Simulation summary

Crystal  Symmetry  Case  Functional  Remark  Result
dissociation of adsorbed Mo(N(CH3)2)4 into adsorbed Mo(N(CH3)2)3 and adsorbed N(CH3)2 on Mo(321) carrying 5.4 Al atoms per nm²  -  periodic surface cell of 1.67 square nanometres  harmonic transition-state theory on rev-vdW-DF2  this method missed its lab check on clean surfaces' barriers; may be too fast, as any rise to the separated fragments isn't counted  200 °C forward rate constant, log10(k/s⁻¹) 11.8; 300 °C forward rate constant, log10(k/s⁻¹) 12.1; 400 °C forward rate constant, log10(k/s⁻¹) 12.3; log10 of the reactive sticking coefficient at 300 °C 0.0
amorphous In-Zn mixed oxide with a molar In-to-Zn ratio of 5:1  -  O atom (bonded to 3 In and 1 Zn at 2.05 to 2.35 Å), defect-free, melt-quenched sample 7  r2SCAN with semicore states  such values missed their lab check; a learned potential made the glass  ¹⁷O QCC (C_Q) 1.91 MHz
amorphous In-Ga-Zn oxide (In:Ga:Zn = 1:4:1)  -  O atom (bonded to 1 In, 1 Ga and 1 Zn; 2.80 Å from the defect) at interstitial H (charge -1; as H on metal; nearest metals In at 1.9 Å, In at 2.1 Å, Ga at 2.8 Å, In at 3.0 Å and Ga at 3.0 Å)  HSE06 on r2SCAN geometries  such values missed their lab check; a learned potential made the glass; usually not the lowest form at this charge  ¹⁷O QCC (C_Q) 5.09 MHz
single Br atom inserted into amorphous Ti37Al27C36  -  in one cell, at the most stable site, with nearby atoms Al 2.47, Al 2.76, Ti 2.77, Ti 2.77, Ti 2.87 Å away, without zero-point energy  RPBE on rescaled r2SCAN geometries  not checked against measurements; a site's energy may be too low, if the glass itself settled; a most stable site has a host atom moved to another place, and a lower one may have been missed; a learned potential made the glass  solution energy E_sol at the lowest-energy site (per atom, referenced to Br2 gas) 0.66 eV
zinc-blende GaP  F-43m  interstitial Al, charge +1, no free-carrier scattering, 1e20 defects/cm³  HSE06 (partly with r2SCAN force constants) + T-matrix and Boltzmann transport  the same calculation in r2SCAN missed its lab check on dopants that give free carriers; the defect's scattering is probably a little low; may not be converged in the phonon mesh  kL (T = 300 K, boundary scattering length 20 nm) 5.64 W m⁻¹ K⁻¹; kL (T = 300 K, boundary scattering length 100 nm) 10.6 W m⁻¹ K⁻¹; kL (T = 300 K, boundary scattering length 1000 nm) 18.9 W m⁻¹ K⁻¹
cubic BAs  F-43m  interstitial Si, charge +2  PBEsol (partly with r2SCAN force constants) + T-matrix  not checked against measurements; from a small supercell, whose images affect the defect strongly  lowest resonance frequency in phonon scattering from the phase shifts, including broad resonances 5.3 THz
amorphous 2:3:1 indium-gallium-zinc oxide  -  O atom (bonded to 1 In, 2 Ga and 1 Zn; 3.41 Å from the defect) at interstitial H (charge +1; as a hydroxyl; nearest metals Zn at 2.5 Å, In at 2.7 Å, Zn at 2.7 Å, In at 2.8 Å and Ga at 3.1 Å)  DFT (r2SCAN)  such values missed their lab check; a learned potential made the glass; includes a lasting rearrangement of the glass  ¹⁷O QCC (C_Q) -3.02 MHz; quadrupolar asymmetry parameter ηQ 0.36
amorphous Ga-Zn mixed oxide with a molar Ga-to-Zn ratio of 2:1  -  Ga atom (bonded to 4 O; 2.37 Å from the defect) at interstitial H (charge +1; as a hydroxyl; nearest metals Ga at 2.4 Å, Zn at 2.5 Å, Ga at 2.5 Å, Ga at 2.6 Å and Zn at 3.3 Å)  DFT (r2SCAN)  not checked against measurements; a learned potential made the glass; without the cell's charged background, about 0.2 eV higher per unit of positive charge; with the core hole its sign may differ  initial-state Ga 1s core-level binding energy shift relative to the Ga average in the defect-free film 0.35 eV; initial-state contribution to the Ga 1s binding energy shift, referenced to the same atom with no defect present 0.61 eV
elementary step Si3H8* → SiH3SiHSiH3* + H* on tetragonal MoSi2(112) (Si termination) with N(CH3)2 pre-adsorbed at 4.0 per nm²  -  periodic surface cell of 1.24 square nanometres  optB88-vdW//rev-vdW-DF2  not checked against measurements  energy change of the surface reaction, each species adsorbed on its own -0.07 eV
silicon substituted on the hafnium site at the 180° domain wall on (010) in ferroelectric Pca2_1 HfO2  -  with the tetragonal pattern reversed and the polar layers in register, which is locally Pbca, at -2% biaxial strain across the polar axis, charge 0, defect at (0, 0, 0) of the non-polar parent's cell, one defect per 52 Å² of wall  r2SCAN+rVV10  not checked against measurements  binding energy of the defect to the domain wall, positive for attraction 0.015 eV; absolute energy difference between the two domains 0.000 eV
CH3C(CH3)NCCH2 on η2-CuAl(001) with mixed Al/Cu termination (cell axes ordered b < c < a)  -  -  RPBE//rev-vdW-DF2  the same calculation in rev-vdW-DF2 missed its lab check  E_f [CH4(g)/NH3(g)/H2(g) reference] 6.09 eV
Cu  Fm-3m  Zr-F pair (Zr on Cu's site and F on Cu's site), 108-site supercell, 4.49 Å apart, on lattice sites 4.37 Å apart, sharing 1 host neighbour  DFT (r2SCAN)  -  d_min(F-Cu) 2.19 Å; distance of the fluorine atom from its nominal lattice position 0.45 Å